At the PBEsol level, neutral Ca_La in BiCoLa₂Ca [P4/mmm] (supercell of 30 atoms) shows a density of states within about 0.4 eV of the Fermi energy of 0.607 states/eV per atom.
At the PBEsol level, Pb substituting for Ti (site 1 of 4) in HfZr2Ti4N7 [R3m] (25% Pb) shows a density of states within about 0.4 eV of the Fermi energy of 0.273 states/eV per atom.
At the HSE06 level, a neutral O interstitial in ScHf6N8 [Fm-3m] (30-atom cell) shows a density of states within about 0.4 eV of the Fermi energy of 0.117 states/eV per atom.
At the r²SCAN level, Al₂CrZr₃C₂ [P3m1] shows a density of states within about 0.4 eV of the Fermi energy of 0.383 states/eV per atom, a spin polarization near E_F of 10.56 % and a largest single-site spin moment (m_max) of 2.167 μB.
According to PBEsol, Ti5NbC3 [C2/m] has a density of states within about 0.4 eV of the Fermi energy of 0.623 states/eV per atom.
According to r2SCAN+SOC, PtRuNb₁₄ [Cmmm] has a density of states within about 0.4 eV of the Fermi energy of 0.909 states/eV per atom.
According to r2SCAN+SOC, Ni₂PdGe₂ [P1] has a density of states within about 0.4 eV of the Fermi energy of 0.410 states/eV per atom.
At the BEEF-vdW level, Pt substituting for Pd (site 2 of 3) in Ba2Pd4SnSb3 [C222] (1 in 12) shows a density of states within about 0.4 eV of the Fermi energy of 0.527 states/eV per atom.
According to r²SCAN, neutral V_Pd in Zn₄PdPt₂ [I4/mmm] (supercell of 28 atoms) has a density of states within about 0.4 eV of the Fermi energy of 0.251 states/eV per atom.
At the LDA level, Mo_Hf in HfTe [P4/nmm] (site fraction 1/16) shows a density of states within about 0.4 eV of the Fermi energy of 0.582 states/eV per atom.
At the optPBE-vdW level, Sn_Ga in Ga₂PdY [Cmcm] (site fraction 1/16) shows a density of states within about 0.4 eV of the Fermi energy of 0.407 states/eV per atom.
According to rMS-RPBEl, Y₁₇SbB₃₆ [R3̄m] has a density of states within about 0.4 eV of the Fermi energy of 0.282 states/eV per atom.
According to r²SCAN, Ag_Si in FeB-type TiSi (site fraction 1/16) has a density of states within about 0.4 eV of the Fermi energy of 0.478 states/eV per atom.
At the HISS level, a neutral In vacancy in YNi4In [F-43m] (24-atom cell) shows a density of states within about 0.4 eV of the Fermi energy of 0.476 states/eV per atom.
According to r²SCAN, neutral V_Rh (5-fold site) in Rh₆SrGe₃Si [P6̄m2] (supercell of 33 atoms) has a density of states within about 0.4 eV of the Fermi energy of 0.374 states/eV per atom.
According to TM, BaCoSi [P4/nmm] has a density of states within about 0.4 eV of the Fermi energy of 0.695 states/eV per atom and a largest single-site spin moment (m_max) of 0.000 μB.
According to r²SCAN, Cu₃Al₂Mo [C2] has a density of states within about 0.4 eV of the Fermi energy of 0.577 states/eV per atom.
At the r2SCAN+SOC level, Cd_Zn in ZnCu₆ [R3̄] (site fraction 1/4) shows a density of states within about 0.4 eV of the Fermi energy of 0.290 states/eV per atom.
According to SOGGA11, Ag_Ti (6-fold site) in eta-Cu₂Ti₄O (site fraction 1/16) has a density of states within about 0.4 eV of the Fermi energy of 1.034 states/eV per atom, a total spin moment m_s of the cell of 0.003 μB and a largest single-site spin moment (m_max) of 0.000 μB.
According to r²SCAN, a neutral Sb vacancy (site 2 of 4) in In4GaAsSb4 [R3m] (30-atom cell) has a density of states within about 0.4 eV of the Fermi energy of 0.118 states/eV per atom.
According to PBEsol, Cl_Te in kotulskite (PdTe) (site fraction 1/24) (remark: doubtful) has a density of states within about 0.4 eV of the Fermi energy of 0.441 states/eV per atom.
According to HSE06, Pd₆TiHf₂Zr₃ [Cmmm] has a density of states within about 0.4 eV of the Fermi energy of 0.681 states/eV per atom and a mixing enthalpy with respect to P4/mmm ZrTiPd₂ and P4/mmm ZrHfPd₂ of -0.198 meV per atom.
At the r2SCAN+SOC level, CuIrMo₆ [Pm3̄] shows a density of states within about 0.4 eV of the Fermi energy of 0.948 states/eV per atom.
According to TASK, neutral Oᵢ in PdCoAs₆ [C2/m] (supercell of 32 atoms) (remark: doubtful) has a density of states within about 0.4 eV of the Fermi energy of 0.335 states/eV per atom.
At the r²SCAN level, neutral Hᵢ in CoRuY₂Si₂ [P4̄m2] (supercell of 24 atoms) shows a density of states within about 0.4 eV of the Fermi energy of 0.486 states/eV per atom.
At the PBEsol level, neutral Auᵢ in Al₂Au₃ [R3̄m] (supercell of 35 atoms) shows a density of states within about 0.4 eV of the Fermi energy of 0.311 states/eV per atom.
According to PBEsol, Sr2Mg2GaSn [P21/m] has a density of states within about 0.4 eV of the Fermi energy of 0.453 states/eV per atom.
According to PBEsol, H substituting for O in NiAl2O4 [I41/amd] (1 in 16) has a density of states within about 0.4 eV of the Fermi energy of 0.382 states/eV per atom, a spin polarization near E_F of -99.75 %, a total spin moment m_s of the cell of 7 μB and a largest single-site spin moment (m_max) of 1.501 μB.
At the optB86b-vdW level, neutral V_Mg in Rh₄Zr₃Mg [R3̄m] (supercell of 32 atoms) shows a density of states within about 0.4 eV of the Fermi energy of 0.734 states/eV per atom.
At the HSE06 level, W_Ta in RhVTa₂ [P4₂/mmc] (site fraction 1/16) shows a density of states within about 0.4 eV of the Fermi energy of 0.585 states/eV per atom.
According to r2SCAN+rVV10, neutral V_Te in ordered PtSe₁.₅Te₀.₅ [P2/m] (supercell of 24 atoms) has a density of states within about 0.4 eV of the Fermi energy of 0.303 states/eV per atom.
According to PBEsol, B_C in Nb₃HfCN₂ [C2] (site fraction 1/5) has a density of states within about 0.4 eV of the Fermi energy of 0.396 states/eV per atom.